Computed values

r²SCAN run on (110) Sc2NO surface (space group C2/c), 9.5 Å thick film finished: electron work function = 3.3 eV
HSEsol run on (0001) Fe3Si surface (space group P63/mmc), 6.1 Å thick film finished: magnetic moment = 2.0 Bohr magnetons per atom
MS-B86bl run on CuAu-type NiPt, Cd_Pt, 25% Cd doping (remark: doubtful) finished: DOS near E_F (about ±0.4 eV) = 0.863 states/eV per atom, spin polarisation in the vicinity of the Fermi level = -28.55 %, total magnetization of the cell = 3.201 Bohr magnetons, max. atomic spin moment m_s = 0.692 Bohr magnetons
r2SCAN+D3(BJ) run on TaWS2Se2 (space group Pm), Cl_Se (site 1 of 4), sublattice concentration 1/8 finished: lattice parameter a = 5.717 Å, lattice parameter b = 3.301 Å, c-axis lattice parameter = 12.42 Å, average of the 3 shortest interatomic distances from the doping site = 2.481 Å, relative change in volume per atom = -2.410 %
r²SCAN run on (110) TiRuRhZn surface (space group F-43m), 10.6 Å thick film finished: DOS near E_F (about ±0.2 eV) = 0.500 states/eV per atom
vdW-DF2 run on (100) MnNi5 surface (space group Cmmm), 7.0 Å thick film finished: magnetic moment = 1.1 Bohr magnetons per atom
PET-OMAD-S (machine-learned potential) run on Y2Sc3 (space group I4/mmm) finished: G_VRH = 22.88 GPa, isotropic Young's modulus in the Voigt–Reuss–Hill (VRH) scheme = 58.41 GPa, elastic stiffness c11 = 79.88 GPa, elastic stiffness c12 = 14.06 GPa, elastic stiffness c13 = 36.09 GPa, elastic stiffness c33 = 59.67 GPa
HSE06 run on pyrite-type PdN2 (space group Pa-3), F_N, sublattice concentration 1/32 finished: calculated E_LUMO − E_HOMO = 0.000 eV, total magnetization of the cell = 2 Bohr magnetons, max. atomic spin moment m_s = 0.748 Bohr magnetons